Simulation summary

Calculations on zinc blende Zn₀.₆₇Mg₀.₃₃O doped with 16.7% Be on the cation sites (zero pressure, one Zn₂₄Mg₁₆Be₈O₄₈ SQS) with r2SCAN+rVV10 yield a volume per cation of 21.51 Å^3.
With r2SCAN+rVV10, we obtain for antipolar orthorhombic (Pbca) ZrO₂ co-doped with 12.5 cat.% In and 12.5 cat.% Nb (zero pressure, one Zr₂₄In₄Nb₄O₆₄ SQS) a volume per cation of 33.38 Å^3.
Calculations on the polar Pca2₁ phase of HfO₂ with 6.25 cat.% Sc and compensating vacancies on 1.56% of O sites (film constrained in plane to the (001) net of the polar phase, biaxially strained by -3%, own lowest-energy orientation, alloy modeled by one Hf₃₀Sc₂O₆₃ SQS) with r2SCAN+rVV10 yield a volume per cation of 32.59 Å^3 and an average biaxial film stress σf (compressive negative) of -5.6 GPa.
With r2SCAN+rVV10, we obtain for the polar o-phase of HfO₂ (Pca2₁) (film constrained in plane to the (101) net of the polar phase, biaxially strained by 0%, in its own energetically favored orientation) a volume per cation of 33.10 Å^3 and an average biaxial film stress σf (compressive negative) of 0.0 GPa.